Simulation summary

[HSE06] BeZn4Se4Te [Cm] (remark: doubtful): harmonic average of the effective mass of holes over crystal directions = 0.447 m₀